DFT results

87R-SiC, biaxially strained by +1.6% in the (0001) plane by PET-OMAD-S+D3(BJ) (machine-learned potential) → strain energy per atom 9.285 meV per atom, direction-averaged in-plane stress σ_ip (positive for tension) 8.837 GPa
Nb5CrMn4 in #123, biaxially strained by -1.5% in the (001) plane by PET-OMat-S (machine-learned potential) → strain energy per atom 8.707 meV per atom, direction-averaged in-plane stress σ_ip (positive for tension) -6.507 GPa